Calculated properties

Pb on Al's site in α-Al2O3 in R-3c (charge 0, spin 1/2, about C3 symmetry, nucleus: O with 4 Al at 1.81 to 2.01 Å, 4.21 Å from the atom with the most spin, mean of 3 alike) was studied in r2SCAN on HSE06 geometries (remark: in a test radical the isotropic part was over 25% off the all-electron value), where its ¹⁷O isotropic hyperfine coupling constant equals -6.98 MHz and its A_dip(¹⁷O) (A∥ = A_iso + 2A_dip) equals -1.63 MHz.
A Ti-on-B substitution in BN in F-43m (spin state with total moment 0 μB for defect charge +1 and 1 μB for defect charge 0) was studied in r2SCAN (remark: such energies were too low in their lab check), where its classical (Franck-Condon) emission energy for radiative electron capture at charge +1 equals 1.58 eV, its vertical photoionization energy for electron emission from charge state 0 equals 2.57 eV, its vertical emission energy for radiative capture of a hole by the defect in charge state 0 equals 2.43 eV and its E_abs for hole photoemission to the valence band from q = +1 (vertical) equals 3.42 eV.